Calculated properties

- Mg–Hf pair (neutral atoms, isolated), lowest electronic state found, positive if the Hf end is positive: scalar-relativistic r2SCAN dipole at 2 Å internuclear separation 1.02 D, dipole at 2.2 Å internuclear separation 0.82 D, dipole at 2.4 Å internuclear separation 0.16 D, dipole at 2.6 Å internuclear separation 0.06 D, dipole at 2.8 Å internuclear separation 0.00 D
- zincblende SiGe, fluorine in an interstitial position (F_i), an ordered alloy, charge -1, atom: Si with 4 Ge at 2.39 to 2.42 Å and 1 F at 2.52 Å, 2.5 Å from the defect: r2SCAN ΔSCF (remark: such values missed their lab check; one k-point can split like atoms by about 0.3 eV; the frozen core may make Si's shifts 10 to 20% too large) change in silicon 2p binding energy from its perfect-crystal value -0.32 eV, initial-state Si 2p binding-energy shift with respect to the pristine crystal -0.30 eV, final-state contribution to the Si 2p core-level shift relative to the perfect crystal -0.02 eV
- polar orthorhombic (Pca21) HfO2 with Gd on 12.5% of the cation sites and compensating vacancies on 3.12% of the O sites, (001) film at -2% biaxial strain, one quasi-random Hf28Gd4O62 cell, single domain, axis 1 the long one and 3 along the polarization as counted from fluorite: r2SCAN meta-GGA (remark: not checked against measurements) elastic constant C44 81 GPa, elastic constant C55 71 GPa, elastic constant C66 114 GPa
- gaseous Mo(CO)2(CNMe), name: dicarbonyl(methyl isocyanide)molybdenum: ωB97M-V//ωB97X-D3(BJ) first vertical ionization energy 6.88 eV
- corundum (aluminum(III) oxide), aluminum-site gadolinium (Gd_Al), neutral, averaged over directions: PBEsol (partly with r2SCAN force constants) + T-matrix and Boltzmann transport (remark: the same calculation in r2SCAN missed its lab check; may not be converged in the phonon mesh) phonon thermal conductivity at room temperature and a defect density of 1 × 10¹⁷ cm⁻³ 36.4 W/mK, lattice component of the thermal conductivity at room temperature with 1 × 10¹⁸ defects per cm³ 36.0 W/mK, phonon thermal conductivity at room temperature and a defect density of 1 × 10¹⁹ cm⁻³ 33.4 W/mK, k_ph (300 K, defect conc. 1e20 cm⁻³) 23.6 W/mK, lattice thermal conductivity at room temperature for a defect concentration of 1 × 10²¹ cm⁻³ 9.63 W/mK
- Σ59 (553)[1-10] symmetric tilt grain boundary in fcc Ir: r2SCAN + Landauer transport (remark: this method missed its lab check) specific resistance 0.557 fΩ m², mean reflection coefficient for electrons 51.8 %, conductance per area from the Landauer formula 0.9300 ×10¹⁵ S/m²
- amorphous Ga-Zn oxide (Ga:Zn = 2:1), O atom (neighbours Ga at 1.79 Å (which has 4 O), Ga at 1.98 Å (5 O), Ga at 1.98 Å (5 O); 2.69 Å from the defect) at interstitial H (charge -1; as H on metal; nearest metals Ga at 1.7 Å, Ga at 1.8 Å, Ga at 3.2 Å, Ga at 3.3 Å and Ga at 3.6 Å): LAK ΔSCF on r2SCAN geometries (remark: not checked against measurements; a learned potential made the glass; usually not the lowest form at this charge; includes a lasting rearrangement of the glass; without the cell's charged background, about 0.2 eV higher per unit of positive charge) O 1s XPS binding energy shift vs. the mean over O atoms in the defect-free film 0.09 eV
- the gas-phase abstraction SiH2Cl2 + SiH3 → SiH2Cl + SiH3Cl: PBE0-D3(BJ)//ωB97X-D3(BJ) enthalpy of reaction at 298 K 6.2 kJ/mol
- GaEt3 adsorbed on bare Ge(100), with buckled dimers (p(2×2)), coverage 0.78 per nm², intact: HSE06-D3//r2SCAN+rVV10 (remark: the same calculation in r2SCAN+rVV10 missed its lab check; at best metastable, as a reacted form is lower in r2SCAN+rVV10) adsorption energy E_ads (negative = exothermic) -1.36 eV
- aqueous cleavage of the Si-O bond of Si(CH3)3-OSi(OH)3 (a cluster model of a silylated oxide or low-k film) by NH2OH (by its O), 3 further explicit waters, etchant at 1 mol/L, direct path with no adduct: B3LYP-D4/C-PCM (remark: this method missed its lab check; a lower path may exist) free energy difference at 25 °C between the two points that fix the ωB97M-V barrier (upper minus lower) 125.0 kJ/mol
- CHCHC* → CHCC* + H* on the Sc/Si-terminated ScSi(010) surface (lattice constants c < a < b): optB88-vdW//rev-vdW-DF2 (remark: the same calculation in rev-vdW-DF2 missed its lab check) activation energy from the adsorbed reactant 1.65 eV
- rutile tin(IV) oxide [#136], tin-site sodium (Na_Sn), charge -3, no free-carrier scattering, 1e20 defects/cm³, averaged over directions: PBEsol (partly with r2SCAN force constants) + T-matrix and Boltzmann transport (remark: the same calculation in r2SCAN missed its lab check on dopants that give free carriers; the defect's scattering is probably a little low; the change in the bonds probably reaches beyond the atoms calculated) decrease in the lattice contribution to the thermal conductivity at room temperature 30 %, 300 K thermal resistivity rise due to defects 11 m K/kW